DFT results

With SevenNet-0 (machine-learned potential), we obtain for Li2AgSn2 (I4_1/amd, #141) a mean atomic volume of 21.6 Å^3/atom.
Calculations on Rb4VS4 (P-43m, #215) ((110) biaxial strain, ε = -1%) with MACE-MPA-0 (machine-learned potential) yield a mean atomic volume of 32.2 Å^3/atom.